Computed values

* YPdP (space group P63/mmc): PET-OMat-S (machine-learned potential) polycrystalline shear modulus in the Voigt-Reuss-Hill approximation 46.05 GPa, Young's modulus (Voigt–Reuss–Hill average) 121.7 GPa, C11 203.4 GPa, C12 114.2 GPa, C13 70.53 GPa, C33 139.6 GPa
* BSe (space group R-3m, rhombohedral): LDA (VWN) calculated direct gap E_g,dir 2.821 eV
* TaRuP (space group F-43m): LAK mean atomic volume 16.9 Å³/atom
* Zn2CaSe3 (space group P3m1, trigonal): optB86b-vdW ΔE_f -0.97 eV per atom
* In2Al2NAsSb2 (space group Fmm2, orthorhombic): MACE-MPA-0 (machine-learned potential) (remark: doubtful: it relaxed to a cell whose proportions differ from the given one's by over 8%) polycrystalline shear modulus in the Voigt-Reuss-Hill approximation 18.09 GPa, Young's modulus (Voigt–Reuss–Hill average) 49.48 GPa, Poisson's ratio (Voigt–Reuss–Hill average) 0.367, polycrystalline longitudinal sound velocity 4.077 km/s, isotropic aggregate V_S 1.867 km/s, Debye characteristic temperature from elastic data 215.3 K
* MgCa4La (space group P4/mmm, tetragonal): DFT-PBEsol electron-phonon resistivity at 300 K 73.6 uOhm cm
* NaKS (space group P63/mmc, hexagonal): MS2 m_e* 0.31 m_0
* Ag2HgGeS2Te2 (space group C2), -3% uniaxial strain along [010]: MACE-MPA-0 (machine-learned potential) mean atomic volume 28.1 Å³/atom